Computed values

formula & symmetry & system & functional & remark & substitution energy [eV] \\
\hline
magnesium aluminate & Cmcm, no. 63 & As_Al center, substitution level 1/20 & rev-vdW-DF2 & doubtful: it includes the strain energy of another functional's geometry & 6.87 \\